Simulation summary

## V3RhN in Pm-3m, No. 221
r2SCAN results
chroma C*: 3
lightness L*: 81
redness a*: 3
yellowness b*: -1
least plasma energy over polarisations: 3.46 eV
ratio of the second-greatest to the greatest of the three principal plasma energies: 1

## La2Bi2Ti2O3 in I4/mmm, No. 139
r2SCAN results
chroma C*: 2
lightness L*: 68
redness a*: 1
yellowness b*: 2
share of sunlight that a flat surface absorbs: 61 %
transmittance of daylight through a film 10 nm thick: 36 %